{"compound": "bare Ni(111)", "system": "ordered monolayer of the amine C4H11N (R-NH2 → RNH2*, R = butyl), 5.5 molecules per nm², 2 per cell", "method": "r²SCAN+rVV10 on rev-vdW-DF2 geometries", "remark": "not checked against measurements; uncertain by about 0.2 μB", "adsorption-induced change in the spin magnetic moment of the ferromagnetic slab [μB per molecule]": -0.4}